Simulation summary

reaction Al(CH3)3* → Al(CH3)2* + CH3* on Al-terminated RuAl(100) precovered with 2.5 acac per nm², 1.61 nm² cell, acac: acetylacetonate by RPBE//rev-vdW-DF2 (remark: it binds differently on the clean surface; the clean surface's cell may differ in width) -> energy of the transition state less that on the clean surface, both relative to the gas 1.48 eV
amorphous Al2O3 (7.2 OH/nm²), etch step *Al + *OH + HBr(g) → *Al-Br + H2O(g) (HBr turning OH into H2O), in-plane supercell area: 1.11 nm2 by r2SCAN+rVV10 (remark: one patch of a glass that a learned potential made; other bonds change too; the saddle covers only a later part of the step; the surface is metastable, as it has a lower form) -> zero-point correction to the activation barrier (from the start of the path) -0.01 eV, zero-point correction to the transition-state energy (relative to the separated reactants) 0.18 eV
gaseous RhCp(CO), name: carbonyl(cyclopentadienyl)rhodium by binary-encounter-Bethe (BEB) theory on Hartree-Fock orbitals with an ωB97M-V threshold (remark: not checked against measurements; Hartree-Fock's electronic state may differ from DFT's; a ground state's spin is unsure) -> total electron-impact ionization cross section at 50 eV 17.6 Å², total electron-impact ionization cross section at 70 eV 18.8 Å², total electron-impact ionization cross section at 100 eV 18.6 Å², total electron-impact ionization cross section at 200 eV 15.2 Å², total electron-impact ionization cross section at 500 eV 9.13 Å², total electron-impact ionization cross section at 1000 eV 5.60 Å²
a-InGaZnO (In:Ga:Zn = 1:1:2) with one O atom replaced by N, site-averaged by DD-PBE0 (remark: a learned potential made the glass; not checked against measurements, and a related check on crystals missed; a single hole may be bound too weakly) -> transition level below conduction band (+1/0) 1.52 eV, transition level below conduction band (0/-1) 1.44 eV, transition level above valence band (+1/0) 1.97 eV, transition level above valence band (0/-1) 2.04 eV
TaN(001)/a-Al2O3/TaN(001) (+4.8 O/nm²), Al atom (bonded to 4 O at 1.74 to 1.79 Å; 3.6 Å into the amorphous Al2O3 from the electrode's outer plane) in a stack by r2SCAN ΔSCF (remark: atoms' shifts narrowly missed their lab check; one small model of the interface; the stack has a lower, rebuilt form; the shift's zero is unsure by a few tenths of an eV; the frozen core made Al's shifts 12% off in test molecules) -> core-level Al 2p binding-energy shift (relative to the mean line 3 to 5.5 Å from the metal in the amorphous Al2O3) -0.53 eV
a 5-atom Sb cluster on Si(111), with one CH3 on each top Si atom, unreacted with the surface by r2SCAN+rVV10 (remark: this method missed its lab check) -> energy of the heaped or upright form less the flat-lying form -0.82 eV
gaseous SnCp2, name: bis(cyclopentadienyl)tin by ωB97X-D3(BJ) -> shortest Sn-C distance (center to ligand) 2.487 Å, longest Sn-C distance (center to ligand) 2.899 Å, Cp-Sn-Cp angle 143 degrees
hydroxylated m-ZrO2(-111), bridging OH coverage 4.5 nm⁻², reaction Hacac → acac* + H* (by O-H scission; Hacac = acetylacetone (enol)), at a gas pressure of 10 Pa, in a 1.33 nm² simulation cell by transition-state theory on r2SCAN+rVV10 (remark: this method missed its lab check on sticking probabilities; a lower path may exist; the product can fall back, so it assumes a further step that takes 1 s) -> log10 of the net rate per site in s⁻¹, ignoring competing reactions (150 °C) 4.3, log10 of the net rate per site in s⁻¹, ignoring competing reactions (250 °C) 1.5, log10 of the net rate per site in s⁻¹, ignoring competing reactions (350 °C) -1.0, log10 of the net rate per site in s⁻¹, ignoring competing reactions (450 °C) -2.8
a free-standing (110) film of 12 cation layers cut from tetragonal (P42/nmc) Hf0.5Zr0.5O2, indexed on a 3.6 × 3.6 × 5.2 Å cell, Hf and Zr in alternate planes, bare by r2SCAN+rVV10 (remark: not checked against measurements; it may have no barrier to the lower form; only metastable) -> polar displacement of the cations relative to the anions in the film's middle (in-plane magnitude) 0.031 Å, polar displacement of the cations relative to the anions in the film's middle (out-of-plane magnitude) 0.002 Å
cubic AuAl2 in No. 225, γ-line for a rigid shift of 1/2[1-10] on the (111) plane, slip between the closely spaced atomic planes, d = 0.87 Å by r2SCAN -> slip vector length 4.251 Å
gas-phase reaction Fe(tfac)3 → Fe(tfac)2 + tfac, tfac: trifluoroacetylacetonato by PBE0-D3(BJ) (remark: a ground state's spin is unsure) -> shortest Fe-O distance to the leaving ligand in the reactant 2.010 Å, longest Fe-O distance to the leaving ligand in the reactant 2.029 Å, total Wiberg-Mayer bond order to the leaving ligand 0.61, Bader charge on the leaving ligand in the reactant -0.67 e, electronic dissociation energy to unrelaxed fragments 345 kJ/mol
the gas-phase dissociative ionization e⁻ + Pd(CO) → Pd⁺ + CO + 2 e⁻ by r2SCAN-D4//ωB97X-D3(BJ) (remark: not checked against measurements) -> thermochemical threshold energy at 0 K 10.74 eV
bis(bis(trimethylsilyl)amido)germanium adsorbed on bare Cu(111), associative (non-dissociative) adsorption at 0.67 nm⁻² by rev-vdW-DF2 (remark: the same calculation in r2SCAN+rVV10 missed its lab check) -> adsorption energy (negative if bound) -1.52 eV
orthorhombic TaPd2 in No. 71 by PBEsol + Boltzmann transport (remark: the same calculation in r2SCAN missed its lab check) -> phonon-limited resistivity at 295 K (along a) 11.0 μΩ cm, phonon-limited resistivity at 295 K (along b) 10.6 μΩ cm, phonon-limited resistivity at 295 K (along c) 26.8 μΩ cm, phonon-limited resistivity at 295 K (averaged over directions) 13.5 μΩ cm
amorphous In-Ga-Zn-O (In:Ga:Zn = 5:1:6), Zn atom (bonded to 4 O; 3.82 Å from the defect) at an O vacancy (charge +2; the missing O was bonded to 2 In and 2 Zn; nearest metals Zn at 2.3 Å, In at 2.4 Å, Zn at 2.5 Å, In at 2.6 Å and Zn at 3.0 Å) by r2SCAN (remark: not checked against measurements; a learned potential made the glass; without the cell's charged background, about 0.2 eV higher per unit of positive charge; with the core hole its sign may differ) -> initial-state Zn 1s binding-energy shift (relative to its element's mean in the defect-free film) -0.17 eV, initial-state Zn 1s binding-energy shift (relative to the same atom without the defect) 0.00 eV
non-crystalline InGaZnO4, O atom (bonded to 2 In and 1 Zn; 3.02 Å from the defect) at an O vacancy holding one H (charge -1; as H on metal; the missing O was bonded to 2 In and 2 Zn; nearest metals In at 2.0 Å, Zn at 2.0 Å, In at 2.5 Å, Zn at 2.8 Å and Ga at 3.6 Å) by r2SCAN (remark: such values missed their lab check; a learned potential made the glass; it may ionize in a larger cell; metals trap two of the electrons, and in HSE06 such forms are almost never as stable as charge +1) -> quadrupole coupling C_Q of ¹⁷O 3.93 MHz, field-gradient asymmetry η 0.45
the gas-phase dissociative ionization e⁻ + TeO2(OH)2 → TeO(OH)2⁺ + O + 2 e⁻ by CCSD(T)//ωB97X-D3(BJ) (remark: not checked against measurements) -> thermochemical threshold energy at 0 K 12.41 eV
pristine Ag(111), ordered monolayer of the thiol C4H10S (R-SH → RS* + ½ H2, R = butyl), molecular coverage 3.97 nm⁻², 2 per periodic cell by BEEF-vdW on rev-vdW-DF2 geometries (remark: this kind of calculation missed its lab check; without the metal adatoms that real thiolates bind; such changes were mostly too negative) -> change in work function on coating -0.37 eV
Si at the Ir(111)/TiN(111) coincidence interface with Ti-terminated TiN, one solute atom per 1.02 nm², with TiN strained 0.8% and 0.8% to fit a 16:13 surface-cell match at 13.9° rotation by PBEsol (remark: the same calculation in r2SCAN missed its lab check; an idealized interface, with no sites tried inside the TiN; the conductor would break within itself first) -> Rice-Wang change in the work of separation per solute atom (negative if embrittling) (solute on the Ir fracture surface) -0.88 eV
monoclinic (P21/c) Hf0.5Zr0.5O2 with Y on 3.12% of the cation sites, Sc on 3.12% of the cation sites and compensating vacancies on 1.56% of the O sites, stress-free, one quasi-random Hf15Zr15YScO63 cell by HSE06 -> mean static permittivity (at fixed strain) 17.9, lowest principal static permittivity (at fixed strain) 15.3, middle principal static permittivity (at fixed strain) 18.5, highest principal static permittivity (at fixed strain) 19.8
face-centered cubic Rh, Ga-vacancy complex (Ga_Rh–V_Rh), ground-state configuration along the migration path by PBEsol (remark: this method missed its lab check) -> lowest principal value of the elastic dipole (positive if it expands the crystal) -8.1 eV, middle principal value of the elastic dipole (positive if it expands the crystal) -7.9 eV, highest principal value of the elastic dipole (positive if it expands the crystal) -7.7 eV
elementary step PH3* → PH2* + H* on the Ru/Si-terminated (110) surface of RuSi in the CsCl structure type by harmonic transition-state theory on optB88-vdW//rev-vdW-DF2 (remark: the same calculation in rev-vdW-DF2 missed its lab check on barriers; the saddle is mainly another motion than the bond's breaking) -> log10 of the forward rate constant in s⁻¹ (200 °C) 8.4, log10 of the forward rate constant in s⁻¹ (300 °C) 9.0, log10 of the forward rate constant in s⁻¹ (400 °C) 9.4, log10 of the backward rate constant in s⁻¹ (300 °C, per site at unit coverages) 8.5, log10 of the reaction probability per collision from the gas (300 °C) 0.0
bare Ru(0001) surface, HfCl4 adsorbed on a full inhibitor layer of C6H6 (bound by C6H6 → C6H6*; 2.5 per nm²), 1.57 nm² periodic slab model by transition-state theory on rev-vdW-DF2//r2SCAN+rVV10 (remark: not checked against measurements; with estimated vibrations) -> log10 of the rate constant of molecular desorption in s⁻¹ (150 °C) 12.6
H interstitial in 2:2:1 (In:Ga:Zn) amorphous In-Ga-Zn oxide, 168-atom supercell, sample 2 by HSE06 + transition-state theory with r2SCAN prefactors (remark: a learned potential made the glass; the activation energy is too high, to judge by measurements) -> log10 of the defect's diffusivity in cm²/s (charge +1, at 100 °C) -20.3, log10 of the defect's diffusivity in cm²/s (charge +1, at 200 °C) -16.2, log10 of the defect's diffusivity in cm²/s (charge +1, at 300 °C) -13.5, log10 of the defect's diffusivity in cm²/s (charge +1, at 400 °C) -11.7